First-principles data

r2SCAN predicts that a (10-10)-oriented surface of ordered Zr0.5Ti0.5N [P-3m1, no. 164] (film thickness 9.0 Å) has a surface energy of 2.57 J/m².

vdW-DF3-opt1 gives a (10-10)-oriented surface of AuCs3O [P63/mmc, no. 194] (film thickness 6.7 Å) (remark: doubtful: it includes the strain energy of another functional's geometry) a surface energy of 0.15 J/m².

PBEsol gives a (11-20)-oriented surface of VNb2TaC2 [P3m1, no. 156] (film thickness 7.7 Å) a surface energy of 3.39 J/m².

r2SCAN predicts that a (110)-oriented surface of ordered Sr1.5Ca0.5Zn [P4mm, no. 99] (film thickness 10.9 Å) has a surface energy of 0.50 J/m².

HSE06 predicts that a (100)-oriented surface of MnNaRb2F6 [I4/mmm, no. 139] (film thickness 11.7 Å) has a surface energy of 0.38 J/m².

r2SCAN gives a (100)-oriented surface of CrV7 [I4/mmm, no. 139] (film thickness 6.2 Å) a surface energy of 2.78 J/m².

SevenNet-l3i5 (machine-learned potential) gives a (110)-oriented surface of SnAuAg [F-43m, no. 216] (film thickness 6.8 Å) a surface energy of 0.52 J/m².

vdW-DF3-opt1 gives a (0001)-oriented surface of Ni2Se3 [R-3c, no. 167] (film thickness 13.0 Å) a surface energy of 0.36 J/m².